First-principles data

Compound	Space group	Functional	Energy of formation [eV per atom]	measured
Ba3Y2O6	I4/mmm	r²SCAN	-3.2	-
Be4GeTe5	P3m1	r2SCAN+rVV10	-0.3	-
HgGa2Si6Se2	R-3m	r2SCAN+rVV10	-0.2	-
RbSi2	P-3m1	rev-vdW-DF2	0.0	-
RbNaNb2Se4	P21/m	r2SCAN+rVV10	-1.1	-
Li3Ag5Si4P8	P1, No. 1	r²SCAN	-0.3	-
intermetallic Na2Zn11Al6	R-3m, No. 166	GGA-PBEsol	0.0	-
intermetallic TiRuIrAl	F-43m, No. 216	r²SCAN	-1.1	-
ScZr4Ru3	P4/mmm	GGA-PBEsol	-0.4	-
LuCu6Ta7O22 (lutetium copper tantalum oxide)	C2, No. 5	GGA-PBEsol	-2.2	-
SrRhSi3 (strontium rhodium silicide)	I4mm, No. 107	r²SCAN	-0.6	-
ScTiN2 (scandium titanium nitride)	R-3m, No. 166	r²SCAN	-2.1	-
MgBe2P2 (magnesium beryllium phosphide)	P-3m1, No. 164	r²SCAN	-0.6	-
MgBe4Se5	Cmc21	r2SCAN+rVV10	-1.0	-
KGa2F6 (potassium gallium fluoride)	F-43m, No. 216	r²SCAN	-2.7	-
B2 TiZn	-	r²SCAN	-0.2	-
AlB2-type TaB2	P6/mmm	r²SCAN	-0.7	formation enthalpy = -209.2 kJ/mol (hexagonal, 298 K)
MgSc2Hf2TiN6	C2/m, No. 12	r²SCAN	-1.9	-
InMoO3 (indium molybdenum oxide)	R-3, No. 148	r2SCAN+U	-1.9	-
Pt4PbGe6P6	R-3, No. 148	GGA-PBEsol	-0.5	-
scacchite (MnCl2)	-	r2SCAN+U+rVV10	-1.6	formation enthalpy = -115 kcal/mol (298 K)
intermetallic MnCd2In4Sn2	C2/m, No. 12	r²SCAN	0.1	-
Tc2GaAlSi2	P4mm	r²SCAN	-0.6	-
GaSbTe	Pnma, No. 62	r²SCAN	-0.3	-
Cu9Be4AuSi4B2S20	I-4, No. 82	r²SCAN	-0.6	-
CsCl2F	R3m	r²SCAN	-1.5	-
K2CuVSe2S2	P-1, No. 2	r²SCAN	-1.1	-
HfBeGe	P63/mmc	r2SCAN+rVV10	-0.6	-
Ca2PdV2O8 (calcium palladium vanadium oxide)	P21/c, No. 14	r2SCAN+rVV10	-2.6	-
β′-MoO3	-	r2SCAN+U	-1.9	MoO3 (Pnma): formation enthalpy = -755.3 kJ/mol (298 K)
Al2SiO5	I41/amd, No. 141	GGA-PBEsol	-3.0	Al2SiO5 (sillimanite, Pnma): formation enthalpy = -618.4 kcal/mol (298 K)
intermetallic Mn3FePd6	Cm, No. 8	r²SCAN	-0.4	-